| formula | space group | system | functional | remark | result |
|---|---|---|---|---|---|
| KNa2YBr5Cl | P1 | - | PBEsol | doubtful | electron effective mass 3.76 m_e |
| Ca2Pd2Cu | C2/m | platinum substitutional on palladium, 1 in 12 | r2SCAN+rVV10 | - | substitution energy -0.6 eV |
| AuAg3In(11-20) slab | R3m | 10.4 Å film | r2SCAN | - | surface energy 0.8 J/m2 |
| Cs2GeI4 | I4/mmm | - | LDA | - | electron effective mass 0.16 m_e |